- orthorhombic In2HfO5 (space group No. 62): DFT-r2SCAN shear modulus G 63 GPa, modulus of elasticity 168 GPa